Ti-V-Mo-Ga compound TiVMoGa$_{4}$ in I-4m2, #119 by HSE06 => density of states N(E) averaged over approximately E$_{F}$ ± 0.2 eV 0.444 states/eV per atom